First-principles data

PbAt4O12 in P-1 | DFT (r2SCAN) | nearest neighbours (At–O) 1.91 Å | nearest neighbours (Pb–O) 2.15 Å
NbCoRuGa in #216 | DFT (r2SCAN) | nearest neighbours (Co–Ga) 2.63 Å | nearest neighbours (Nb–Co) 2.63 Å | nearest neighbours (Nb–Ru) 2.63 Å
Y4Mo4O11 in #55 | r²SCAN+U | nearest neighbours (Mo–O) 2.02 Å | nearest neighbours (Y–O) 2.24 Å
C14H26CdN2O14S2 in #2 | r²SCAN+rVV10 | nearest neighbours (H–O) 0.98 Å | nearest neighbours (H–C) 1.08 Å | nearest neighbours (N–C) 1.29 Å | nearest neighbours (C–C) 1.39 Å | nearest neighbours (O–S) 1.45 Å | nearest neighbours (Cd–O) 2.26 Å
Pd2CuAg in #123 | DFT (r2SCAN) | nearest neighbours (Pd–Cu) 2.59 Å | nearest neighbours (Ag–Ag) 2.82 Å
CaLa3Pt2 in #26 | DFT (r2SCAN) | nearest neighbours (La–Pt) 2.89 Å | nearest neighbours (Ca–Pt) 2.97 Å
Ca2MgAu in #123 | DFT (r2SCAN) | nearest neighbours (Ca–Au) 3.11 Å | nearest neighbours (Ca–Mg) 3.48 Å
C5H6Br2N2O2 in #62 | r²SCAN+rVV10 | nearest neighbours (C–H) 1.09 Å | nearest neighbours (C–O) 1.21 Å | nearest neighbours (C–N) 1.35 Å | nearest neighbours (N–Br) 1.84 Å
Sr2PtZn6 in #164 | DFT (r2SCAN) | nearest neighbours (Zn–Zn) 2.61 Å | nearest neighbours (Pt–Zn) 2.67 Å | nearest neighbours (Sr–Zn) 3.13 Å
Cs2WBr2F4 in I4/mmm | r²SCAN+U+rVV10 | nearest neighbours (W–F) 1.95 Å | nearest neighbours (W–Br) 2.58 Å | nearest neighbours (Cs–F) 3.39 Å
Y3Ir2Sn4 in #12 | DFT (r2SCAN) | nearest neighbours (Ir–Sn) 2.64 Å | nearest neighbours (Y–Ir) 2.96 Å | nearest neighbours (Y–Sn) 3.12 Å
Cs2HgOsF6 in #12 | DFT (r2SCAN) | nearest neighbours (Os–F) 1.92 Å | nearest neighbours (Cs–F) 2.98 Å | nearest neighbours (Hg–F) 3.13 Å
Ag3NbF8 in #21 | r²SCAN+rVV10 | nearest neighbours (Nb–F) 1.90 Å | nearest neighbours (Ag–F) 2.09 Å
C11H12AgBrN2 in #2 | r²SCAN+rVV10 | nearest neighbours (C–H) 1.08 Å | nearest neighbours (C–N) 1.35 Å | nearest neighbours (C–C) 1.36 Å | nearest neighbours (Ag–C) 2.08 Å | nearest neighbours (Ag–Br) 2.47 Å
Sc8C3OSe3 in #166 | DFT (r2SCAN) | nearest neighbours (Sc–C) 2.31 Å | nearest neighbours (Sc–O) 2.38 Å | nearest neighbours (Sc–Se) 2.70 Å
Hf2FeB2 in #127 | DFT (r2SCAN) | nearest neighbours (B–B) 1.83 Å | nearest neighbours (Fe–B) 2.44 Å | nearest neighbours (Hf–B) 2.46 Å
BeVF5 in #15 | r²SCAN+U | nearest neighbours (Be–F) 1.55 Å | nearest neighbours (V–F) 1.93 Å
WMnRh2 in #139 | DFT (r2SCAN) | nearest neighbours (Mn–Rh) 2.69 Å | nearest neighbours (W–Rh) 2.69 Å
W3BC in #63 | DFT (r2SCAN) | nearest neighbours (W–C) 2.09 Å | nearest neighbours (W–B) 2.20 Å
Ta2Cu3Ge in P63/mmc | DFT (r2SCAN) | nearest neighbours (Cu–Cu) 2.38 Å | nearest neighbours (Cu–Ge) 2.46 Å | nearest neighbours (Ta–Cu) 2.83 Å
Pt2GaGe in #11 | DFT (r2SCAN) | nearest neighbours (Pt–Ge) 2.48 Å | nearest neighbours (Pt–Ga) 2.52 Å
V2Ni8As in C2/m | DFT (r2SCAN) | nearest neighbours (V–Ni) 2.42 Å | nearest neighbours (Ni–Ni) 2.45 Å | nearest neighbours (Ni–As) 2.46 Å
NaPt3O6 in #65 | DFT (r2SCAN) | nearest neighbours (Pt–O) 1.97 Å | nearest neighbours (Na–O) 2.36 Å
KOsF8 in #129 | DFT (r2SCAN) | nearest neighbours (Os–F) 1.89 Å | nearest neighbours (K–F) 2.89 Å
EuOsRhSi2 in #119 | DFT (r2SCAN) | nearest neighbours (Os–Si) 2.38 Å | nearest neighbours (Rh–Si) 2.38 Å | nearest neighbours (Eu–Si) 3.23 Å
TiNb4In in #65 | DFT (r2SCAN) | nearest neighbours (Nb–Nb) 2.82 Å | nearest neighbours (Ti–Nb) 2.82 Å | nearest neighbours (Ti–In) 2.87 Å
Ba4PdZn3 in #25 | DFT (r2SCAN) | nearest neighbours (Pd–Zn) 2.65 Å | nearest neighbours (Zn–Zn) 2.68 Å | nearest neighbours (Ba–Pd) 3.24 Å | nearest neighbours (Ba–Zn) 3.33 Å
Pd3Ga7 in #229 | DFT (r2SCAN) | nearest neighbours (Pd–Ga) 2.58 Å
CdMn2Cl6 in C2/m | r²SCAN+U+rVV10 | nearest neighbours (Mn–Cl) 2.54 Å | nearest neighbours (Cd–Cl) 2.62 Å
Ca2Pd2Sn in #71 | DFT (r2SCAN) | nearest neighbours (Pd–Sn) 2.70 Å | nearest neighbours (Ca–Pd) 3.05 Å
OsBr5 in P-1 | r²SCAN+rVV10 | nearest neighbours (Os–Br) 2.39 Å
AgRuTaO6 in #149 | DFT (r2SCAN) | nearest neighbours (Ru–O) 1.94 Å | nearest neighbours (Ta–O) 1.98 Å | nearest neighbours (Ag–O) 2.31 Å